Simulation summary

We ran OFR2 on MnGe$_4$ [#229] and found that its DOS within ~0.2 eV of E$_F$ is 0.541 states/eV per atom, its DOS spin polarization near E$_F$ is 19.01 % and its highest spin magnetic moment among all atomic sites is 2.713 μB.